* clean (110) surface of RuAl, surface Ru atom (bonded to H, 6 Al and 4 Ru, and to Al of the adsorbate; 0.1 Å above the adsorbate-free surface's top heavy atom) beside reacted AlHMe2 (split into C2H6Al (on Ru) and H (on Ru)), coverage 1.00 per nm²: PBEsol ΔSCF on r2SCAN+rVV10 geometries (remark: its lab check passed, but had no case like this; other products may be lower) XPS chemical shift of Ru 3d5/2 from the substrate component 0.06 eV